Calculated properties

GeO2 (I-42d, no. 122), neutral missing O atom (VO), 24-atom cell, Ge-rich
functional: rev-vdW-DF2
E_f: 0.43 eV

BaCaZnSb2 (Cmc21), neutral Zn vacancy, 30-atom cell, from the pure elements
functional: PET-OMAD-S (machine-learned potential)
E_f: 1.60 eV

Ag3Al2Zn3 (C2/m, no. 12), neutral Al on the Ag site (AlAg) (14-fold site), 32-atom cell, from the pure elements
functional: LDA
remark: doubtful: it includes the strain energy of another functional's geometry
E_f: 0.38 eV

BaNbO6Rh(11-20) (P312, no. 149), 7.9 Å film
functional: HISS
EA: 5.38 eV

ZrPtPd2 (P4/mmm), neutral Pt vacancy, 32-atom cell, from the pure elements
functional: SCAN+rVV10
remark: doubtful: it includes the strain energy of another functional's geometry
E_f: 3.03 eV

As2Ni4SbSr (P4/mmm, no. 123), neutral As on the Ni site (AsNi), 32-atom cell, from the pure elements
functional: PBEsol
E_f: 0.71 eV

GdSe2Tl (R-3m, no. 166)
functional: PBEsol
magnetic moment: 1.75 μB/atom

Al4Ga4Se5Te3 (P3m1, no. 156), neutral missing Se atom (VSe) (site 3 of 5), 48-atom cell, from the pure elements
functional: HSE06+D3(BJ)
remark: doubtful: it includes the strain energy of another functional's geometry
E_f: 4.37 eV

Ca2CoCu2O5 (Cmmm, no. 65)
functional: MS-PBEl
density of states within about 0.4 eV of the Fermi energy: 0.256 states/eV per atom
spin polarization ratio near the Fermi energy: -12.24 %
largest single-site spin moment (m_max): 1.803 μB

AgScSe4Ti (Imma, no. 74)
functional: PET-OMAD-S (machine-learned potential)
mean atomic volume: 23.0 Å^3/atom

As2CoCr(100) (Pmn2_1, no. 31), 6.9 Å film
functional: HSE06
magnetic moment: 1.01 μB/atom

CoTa8(110) (I4/mmm, no. 139), 6.8 Å film
functional: HSE06
remark: doubtful: it includes the strain energy of another functional's geometry
E_surf: 2.86 J/m^2